First-principles data

Calculations on wurtzite GeC in P63mc with DFT-HSE06 yield a magnetization M of 0.0 Bohr magnetons per atom.